LDA predicts that a (112̄0) slab of GaBNP in P3m1, #156 (slab thickness = 6.4 Å) (remark: doubtful: it includes the strain energy of another functional's geometry) has a surface formation energy of 1.3 J/m^2.